Simulation summary

VP2O7 (space group C2/c, #15); r²SCAN+U; 1D u_rms(V) at 0 K: 0.040 angstrom; 1D u_rms(P) at 0 K: 0.041 angstrom; 1D u_rms(O) at 0 K: 0.059 angstrom
ErBO3 (space group C2/c, #15), at 600 kelvin; r2SCAN; upper cut-off frequency enclosing 50% of the integrated spectral thermal conductivity κ(ω): 58 cm⁻¹; upper cut-off frequency enclosing 90% of the integrated spectral thermal conductivity κ(ω): 263 cm⁻¹
SrPdSi (space group P213), electrons; HSE06 + SOC; Seebeck coefficient S at T = 300 K and doping concentration 1e+18 cm⁻³: 8 μV K⁻¹; Seebeck coefficient S at T = 300 K and doping concentration 1e+19 cm⁻³: 8 μV K⁻¹; Seebeck coefficient S at T = 300 K and doping concentration 1e+20 cm⁻³: 8 μV K⁻¹; Seebeck coefficient S at T = 300 K and doping concentration 1e+21 cm⁻³: 8 μV K⁻¹
CaBa3Si2 (space group Ibam, #72); r2SCAN; 1D u_rms(Ba) at 298 K: 0.146 angstrom; 1D u_rms(Ca) at 298 K: 0.118 angstrom; 1D u_rms(Si) at 298 K: 0.125 angstrom
SnMgTe2 (space group P3m1, #156); r²SCAN+rVV10; maximum phonon frequency: 281 cm⁻¹; highest zone-centre LO frequency: 281 cm⁻¹; DOS-weighted average phonon frequency ωav: 120 cm⁻¹; Debye temperature from the mean phonon frequency: 229 K; width of the widest forbidden frequency range between phonon bands: 73 cm⁻¹; zero-point energy: 22.2 meV per atom
Ti2HfN (space group Cmmm, #65); PBEsol + SOC; Eliashberg coupling constant λ: 0.20; partial λ of the lowest three phonon branches relative to λ_tot: 36 %; superconducting transition temperature: 0.00 K; anisotropic superconducting transition temperature: 0.00 K; γ (with electron-phonon mass enhancement): 4.2 mJ/(K² mol of formula units); N_↑(EF) + N_↓(EF): 0.37 per eV per atom
Ga2Ca (space group P63/mmc, #194), conduction-band electrons; r²SCAN + SOC (remark: The undoped crystal's own electrons and holes change the coefficient by 10 μV/K or more up to 10²¹ per cm³ at 300 K, up to 10²¹ at 600 K and up to 10²¹ at 900 K, and the second set's often at heavier doping and lower temperature too. Those values hang on the overlap, and on giving electrons and holes the same relaxation time. r2SCAN can close a real gap. HSE06 gives these bands no gap); Seebeck coefficient S at T = 600 K and doping concentration 1e+18 cm⁻³: -26 μV K⁻¹; Seebeck coefficient S at T = 600 K and doping concentration 1e+19 cm⁻³: -27 μV K⁻¹; Seebeck coefficient S at T = 600 K and doping concentration 1e+20 cm⁻³: -30 μV K⁻¹; Seebeck coefficient S at T = 600 K and doping concentration 1e+21 cm⁻³: -43 μV K⁻¹
Fe2Ba2OS2F2 (space group I4/mmm, #139); r2SCAN; 1D u_rms(Ba) at 298 K: 0.088 angstrom; 1D u_rms(Fe) at 298 K: 0.099 angstrom; 1D u_rms(O) at 298 K: 0.097 angstrom; 1D u_rms(S) at 298 K: 0.091 angstrom; 1D u_rms(F) at 298 K: 0.104 angstrom